Calculated properties

Within r2SCAN+U+rVV10, W2NiO7 (Cc) is found to have a largest atomic moment of 1.67 μB, a magnetisation of 0.00 T and a lead of parallel spins over the best other order of -0.6 meV per magnetic atom. Within r2SCAN, Ga4Ir3Fe6Mn3 (Cm) is found to have a largest atomic moment of 3.57 μB, a magnetisation of 1.01 T, a size of the spin polarisation at Fermi level of 17 % and a lead of parallel spins over the best other order of -28 meV per magnetic atom. Within r2SCAN, PdCoCrSrP3 (Pnma) is found to have a largest atomic moment of 2.49 μB, a magnetisation of 0.00 T, a size of the spin polarisation at Fermi level of 0.00 % and a lead of parallel spins over the best other order of -117 meV per magnetic atom. FeCuY2O5 (P31m) was studied in r2SCAN+U, where its largest atomic moment equals 3.86 μB, its magnetisation equals 0.00 T and its lead of parallel spins over the best other order equals -137 meV per magnetic atom. Within r2SCAN+rVV10, Ag2Ge2RuS5 (P21) (remark: the magnetic order is undecided) is found to have a largest atomic moment of 0.25 μB, a magnetisation of 0.01 T, a size of the spin polarisation at Fermi level of 68 % and a lead of parallel spins over the best other order of 0.0 meV per magnetic atom. Within PBEsol, Ti2CrN3 (Immm) is found to have a largest atomic moment of 1.76 μB, a magnetisation of 0.39 T, a size of the spin polarisation at Fermi level of 21 % and a lead of parallel spins over the best other order of 18 meV per magnetic atom. Within r2SCAN, Sr2GeTcO6 (Fm-3m) is found to have a largest atomic moment of 1.64 μB, a magnetisation of 0.00 T and a lead of parallel spins over the best other order of -45 meV per magnetic atom. TlRuO4 (P2/c) was studied in HSE06, where its largest atomic moment equals 1.46 μB, its magnetisation equals 0.00 T and its lead of parallel spins over the best other order equals -56 meV per magnetic atom.